DFT results

[DFT-r2SCAN] RbThF₅ (space group Pbcm): quadrupole coupling of ²²⁹Th = 1576.5 MHz